First-principles data

V<sub>S</sub><sup>0</sup> in 2H-molybdenum(IV) sulfide (24-atom cell, Mo-rich growth conditions) was studied in PET-OMat-S+D3(BJ) (machine-learned potential), where its energy of formation equals 1.87 eV.
Within PBE, Li<sub>i</sub><sup>0</sup> in Mg2 O7 Zn5 (R3m) (42-atom supercell, referenced to the pure elements) is found to have an energy of formation of -0.43 eV.
Within PW91, V<sub>O</sub><sup>0</sup> (site 4 of 5) in O6 Pb2 Sn1 Ti1 (Pmm2) (30-atom supercell, referenced to the pure elements) (remark: doubtful: it includes the strain energy of another functional's geometry) is found to have an energy of formation of 2.73 eV.
A neutral Cu interstitial in Si13C3 (Pm) (32-atom cell, Si-rich) was studied in LDA (remark: doubtful: it includes the strain energy of another functional's geometry), where its energy of formation equals 0.31 eV.
Within PET-OMat-S (machine-learned potential), a neutral Mg vacancy (6-fold site) in Mg3Cu2As2Te (P4/mmm) (32-atom cell, from the pure elements) is found to have an energy of formation of 0.80 eV.
Within MACE-MPA-0 (machine-learned potential), a neutral Ga vacancy in a sheet of InGaSe2 (48-atom cell, from the pure elements) is found to have an energy of formation of 1.66 eV.
Within PBE+D3(BJ), V<sub>Sb</sub><sup>0</sup> (site 3 of 4) in Sb4 Se3 Te3 (P1) (30-atom supercell, referenced to the pure elements) (remark: doubtful) is found to have an energy of formation of 1.55 eV.
A neutral Bi-on-Se antisite (3-fold site) in Bi3Te2Se (P3m1) (36-atom cell, from the pure elements) was studied in PET-OMat-S+D3(BJ) (machine-learned potential), where its energy of formation equals 0.73 eV.
Ge<sub>Si</sub><sup>0</sup> (next to 4 Ge, 3 Nb, 1 Si and 2 W) in Ge1 Nb1 Si3 W1 (Pm) (24-atom supercell, referenced to the pure elements) was studied in PBE (remark: doubtful: it includes the strain energy of another functional's geometry), where its energy of formation equals 0.57 eV.
Within PBEsol+D3(BJ), V<sub>Te</sub><sup>0</sup> (site 3 of 3) in Sb<sub>2</sub>Te<sub>3</sub> (antimony tritelluride) (Pnma) (40-atom cell, Te-rich growth conditions) (remark: doubtful: it includes the strain energy of another functional's geometry) is found to have an energy of formation of 1.71 eV.
Within PET-OMat-S (machine-learned potential), V<sub>Rb</sub><sup>0</sup> in H2 K1 Rb1 (R-3m) (28-atom supercell, referenced to the pure elements) is found to have an energy of formation of 1.77 eV.
Within vdW-DF-cx, V<sub>Ti</sub><sup>0</sup> in 1T-titanium diselenide (27-atom cell, Se-rich growth conditions) is found to have an energy of formation of 1.80 eV.
Within PBE, Si<sub>Ge</sub><sup>0</sup> in Ge1 Si1 Sn2 (R3m) (28-atom supercell, referenced to the pure elements) is found to have an energy of formation of 0.23 eV.
V<sub>Pb</sub><sup>0</sup> in matlockite (PbFCl) (24-atom supercell, referenced to the pure elements) was studied in PBE (remark: doubtful), where its energy of formation equals 5.33 eV.
V<sub>Mo</sub><sup>0</sup> (site 2 of 3) in Mo3 S6 Se2 W1 (P3m1) (36-atom supercell, referenced to the pure elements) was studied in LDA (remark: doubtful: it includes the strain energy of another functional's geometry), where its energy of formation equals 5.80 eV.
V<sub>In</sub><sup>0</sup> in Al3 In1 P4 (P-43m) (32-atom supercell, referenced to the pure elements) was studied in PET-OMat-S (machine-learned potential), where its energy of formation equals 4.31 eV.
Within PET-MAD-S 1.6 (machine-learned potential), V<sub>Zr</sub><sup>0</sup> in Cu1 Se4 Zr2 (I4<sub>1</sub>/amd) (28-atom supercell, referenced to the pure elements) is found to have an energy of formation of 3.36 eV.
Within PBEsol, Zn<sub>i</sub><sup>0</sup> in Ge1 O8 Si1 Zn4 (I-4) (28-atom supercell, referenced to the pure elements) is found to have an energy of formation of 3.33 eV.
Within r2SCAN, V<sub>Mo</sub><sup>0</sup> in MoAlB MAB phase (30-atom supercell, referenced to the pure elements) is found to have an energy of formation of 2.84 eV.
Within PBEsol, V<sub>Ta</sub><sup>0</sup> in N2 Ta1 W1 (P-6m2) (36-atom supercell, referenced to the pure elements) is found to have an energy of formation of 0.02 eV.
V<sub>Si</sub><sup>0</sup> in fluorite-type cobalt disilicide (Fm-3m) (24-atom cell, Co-rich growth conditions) was studied in PBEsol, where its energy of formation equals 2.01 eV.
Within PBE, a neutral Ga vacancy (site 2 of 2) in a sheet of InGaTe2 (36-atom cell, from the pure elements) is found to have an energy of formation of 1.98 eV.
V<sub>Ta</sub><sup>0</sup> (7-fold site) in B4 Ta3 (Immm) (35-atom cell, B-rich growth conditions) was studied in MACE-MPA-0 (machine-learned potential), where its energy of formation equals 1.77 eV.
Within SevenNet-0 (machine-learned potential), a neutral O interstitial in L12 NbRu3 (Pm-3m) (32-atom cell, Ru-rich) is found to have an energy of formation of 0.83 eV.